According to r2SCAN+rVV10, triclinic C₁₈H₂₀CuN₄O₆ (P1̄) has a formation energy relative to the convex hull of 265 meV atom⁻¹, a cohesive energy Ec of 4.83 eV per atom and a crystal density of 1.65 g/cc.

At the r2SCAN meta-GGA level, MoTe2O7 (P21/c) shows a K/G of 1.26, a longitudinal sound velocity of 3.41 km s⁻¹, a transverse elastic wave velocity vt of 2.12 km s⁻¹, a Debye-averaged speed of sound of 2.34 km s⁻¹, a Debye temperature (ΘD) of 282 K and a glass limit of κ_lat of 0.70 W/m-K.

According to r2SCAN meta-GGA, monoclinic La₅Ni₂Cu₅ (C2/m) has a density of states at the Fermi level of 0.76 per eV per atom.

At the r2SCAN shifted to the HSE06 gap level, monoclinic Ac(OH)₂Br (P2₁/m) shows a RI (long-wavelength limit) of 1.84, an electronic contribution to the dielectric constant of 3.38, a refractive index n (λ = 589 nm) of 1.87, a Δn(λ → ∞) of 0.034, a refractive-index anisotropy at 589 nm of 0.035 and a νd of 44.

According to r2SCAN meta-GGA, trigonal SrCd(SO₄)₂ (P3̄) has a zz component of the Sr electric-field-gradient tensor in its principal axis system of -3.32 ×10²¹ V/m², a ηQ(Sr) of 0.00, a magnitude of CQ(Sr) of 24.5 MHz, a frequency of the uppermost Sr NQR line of 4.08 MHz, a zz component of the Cd electric-field-gradient tensor in its principal axis system of -6.19 ×10²¹ V/m² and a ηQ(Cd) of 0.00.

At the r2SCAN meta-GGA level, cubic ZrFe₄Ga (F4̄3m) shows a density of states at the Fermi level of 0.92 per eV per atom.

At the r2SCAN meta-GGA level, tetragonal Zr₂PdAu (P4/mmm) shows a maximum ρλ over the transport axes of 7.50 ×10⁻¹⁶ Ω m².

According to r2SCAN shifted to the HSE06 gap, monoclinic Ca₅Ti₂N₆ (C2/c) has a photon energy hν at the 1 per micron onset of direct absorption of 3.02 eV, a theoretical blueshift of the absorption onset from the bandgap of 0.23 eV, a photon energy hν at the 10 per micron onset of direct absorption of 3.45 eV, a linear absorption coefficient (direct transitions, 589 nm) of 0.00 per μm and an ideal solar cell efficiency η (thickness L = 0.5 μm, direct absorption) of 3.9 %.